{"formula": "TiTaNbC3", "sg": "P3m1, no. 156", "case": "neutral N(i) defect, 24 atoms per supercell, pure elements as reference", "xc": "PBEsol", "ΔEf [eV]": 3.59}
{"formula": "MgZnO2", "sg": "R-3m, no. 166", "case": "neutral V(O) defect (next to 6 Mg), 32 atoms per supercell, pure elements as reference", "xc": "PBEsol", "ΔEf [eV]": 6.79}
{"formula": "In3GaPAs3", "sg": "R3m", "case": "neutral In-on-P antisite, 32-atom cell, from the pure elements", "xc": "r2SCAN", "remark": "doubtful: it includes the strain energy of another functional's geometry", "ΔEf [eV]": 1.52}
{"formula": "InGa3As4", "sg": "Amm2", "case": "neutral Ga vacancy (site 2 of 2), 32-atom cell, from the pure elements", "xc": "PBEsol", "ΔEf [eV]": 3.20}
{"formula": "LiSi2N3", "sg": "Cmc21, no. 36", "case": "neutral H(i) defect, 36 atoms per supercell, pure elements as reference", "xc": "r2SCAN+D4", "remark": "doubtful: it includes the strain energy of another functional's geometry", "ΔEf [eV]": 3.18}
{"formula": "In2PSb", "sg": "P3m1", "case": "neutral P vacancy, 36-atom cell, from the pure elements", "xc": "PET-OMat-S+D3(BJ) (machine-learned potential)", "ΔEf [eV]": 1.68}
{"formula": "HfSn3S8", "sg": "P1, no. 1", "case": "neutral V(S) defect (site 2 of 8), 24 atoms per supercell, pure elements as reference", "xc": "PBE+D3(BJ)", "ΔEf [eV]": 1.78}
{"formula": "Bi2Sb4Se2Te7", "sg": "P1, no. 1", "case": "neutral V(Te) defect (site 2 of 7), 30 atoms per supercell, pure elements as reference", "xc": "PET-OMat-S+D3(BJ) (machine-learned potential)", "ΔEf [eV]": 1.67}
{"formula": "Ni3Si", "sg": "P4/mmm", "case": "neutral Ni vacancy (site 2 of 2), under +2% of biaxial strain in the (001) plane, 32-atom cell, Si-rich", "xc": "PBE", "ΔEf [eV]": 1.00}
{"formula": "zinc-blende GaP", "sg": "F-43m, no. 216", "case": "neutral Ga(P) defect, supercell size: 32 atoms, chemical potential limit: P-rich", "xc": "r2SCAN+D3(BJ)-ATM", "remark": "doubtful: it includes the strain energy of another functional's geometry", "ΔEf [eV]": 4.07}
{"formula": "Si4C3Ge", "sg": "P-4m2, no. 115", "case": "neutral F(i) defect, 32 atoms per supercell, pure elements as reference", "xc": "r2SCAN+SOC", "remark": "doubtful: it includes the strain energy of another functional's geometry", "ΔEf [eV]": -1.79}
{"formula": "Na14Mn2O9", "sg": "P-3, no. 147", "case": "neutral V(Na) defect (site 1 of 3), 25 atoms per supercell, pure elements as reference", "xc": "PBEsol", "ΔEf [eV]": 0.19}
{"formula": "Rh", "sg": "Fm-3m", "case": "neutral B interstitial, 27-atom cell, from the pure elements", "xc": "r2SCAN", "ΔEf [eV]": -0.14}
{"formula": "cubic perovskite LiBaF3", "case": "neutral Li(i) defect, 40 atoms per supercell, pure elements as reference", "xc": "LDA", "remark": "doubtful: it includes the strain energy of another functional's geometry", "ΔEf [eV]": 3.27}
{"formula": "Cd2PI", "sg": "P3m1, no. 156", "case": "neutral V(P) defect, 36 atoms per supercell, pure elements as reference", "xc": "PBEsol", "ΔEf [eV]": 0.73}
{"formula": "CdZnO2", "sg": "P3m1, no. 156", "case": "neutral V(Zn) defect (site 3 of 3), 36 atoms per supercell, pure elements as reference", "xc": "MACE-MPA-0 (machine-learned potential)", "ΔEf [eV]": 4.70}
{"formula": "GaAl2N3", "sg": "P3m1, no. 156", "case": "neutral V(Al) defect (site 2 of 2), +2% equibiaxial strain in (0001) ∥ cubic {111}, supercell size: 24 atoms, pure elemental reservoirs", "xc": "PET-OMat-S (machine-learned potential)", "ΔEf [eV]": 8.68}
{"formula": "ScN", "sg": "I4/mmm, no. 139", "case": "neutral V(Sc) defect, biaxially strained by -3% in the (001) plane, supercell of 32 atoms, nitrogen-rich", "xc": "PBE+rVV10L", "remark": "doubtful: it includes the strain energy of another functional's geometry", "ΔEf [eV]": 5.18}
{"formula": "ZrSn2S6", "case": "neutral V(Sn) defect in a sheet, 27 atoms per supercell, pure elements as reference", "xc": "PBE", "remark": "doubtful: it includes the strain energy of another functional's geometry", "ΔEf [eV]": 2.98}
{"formula": "Si4Ge3C", "sg": "P-43m", "case": "neutral Si-on-Ge antisite, 32-atom cell, from the pure elements", "xc": "PBE", "ΔEf [eV]": -0.14}
{"formula": "BaPtAs", "sg": "P213", "case": "neutral As-on-Pt antisite, 24-atom cell, from the pure elements", "xc": "PET-MAD-S 1.6 (machine-learned potential)", "ΔEf [eV]": 1.01}
{"formula": "La2Pt3AuSi4", "sg": "C2, no. 5", "case": "neutral N(i) defect, 30 atoms per supercell, pure elements as reference", "xc": "AM05", "remark": "doubtful: it includes the strain energy of another functional's geometry", "ΔEf [eV]": 0.05}
{"formula": "wurtzite BP", "sg": "P63mc", "case": "neutral P-on-B antisite, 36-atom cell, P-rich", "xc": "SevenNet-l3i5 (machine-learned potential)", "ΔEf [eV]": 0.11}
{"formula": "Cd4Hg2S3Se3", "sg": "P1, no. 1", "case": "neutral V(Se) defect (next to 3 Cd and 1 Hg), 24 atoms per supercell, pure elements as reference", "xc": "PBEsol", "ΔEf [eV]": 2.02}
{"formula": "Si2CGe", "sg": "R3m, no. 160", "case": "neutral C(Si) defect (3-fold site), 28 atoms per supercell, pure elements as reference", "xc": "PET-OMAD-S (machine-learned potential)", "ΔEf [eV]": 4.80}
{"formula": "AgCu7O4", "sg": "R-3m, no. 166", "case": "neutral V(Cu) defect (site 2 of 3), 24 atoms per supercell, pure elements as reference", "xc": "PET-OMat-S (machine-learned potential)", "ΔEf [eV]": 0.34}
{"formula": "NbP", "sg": "I41md", "case": "neutral Li interstitial, 36-atom cell, P-rich", "xc": "PBE", "remark": "doubtful: it includes the strain energy of another functional's geometry", "ΔEf [eV]": 1.23}
{"formula": "TaNbVN3", "sg": "P3m1, no. 156", "case": "neutral Ta(V) defect, 24 atoms per supercell, pure elements as reference", "xc": "PBE", "ΔEf [eV]": -0.19}
{"formula": "MgGeN2", "sg": "R3m, no. 160", "case": "neutral V(N) defect (next to 3 Ge and 1 Mg), 28 atoms per supercell, pure elements as reference", "xc": "r2SCAN+D3(BJ)", "remark": "doubtful: it includes the strain energy of another functional's geometry", "ΔEf [eV]": 3.20}
{"formula": "RuIrO4", "sg": "P-421m, no. 113", "case": "neutral Ru(Ir) defect, 24 atoms per supercell, pure elements as reference", "xc": "MACE-MPA-0 (machine-learned potential)", "ΔEf [eV]": -0.75}
{"formula": "Sn3STe2", "sg": "P-3m1, no. 164", "case": "neutral V(Sn) defect (next to 3 S and 3 Te), 24 atoms per supercell, pure elements as reference", "xc": "PBE", "remark": "doubtful", "ΔEf [eV]": 0.51}
{"formula": "In2GaP3", "sg": "P3m1, no. 156", "case": "neutral V(Ga) defect, 24 atoms per supercell, pure elements as reference", "xc": "MACE-MPA-0 (machine-learned potential)", "ΔEf [eV]": 2.92}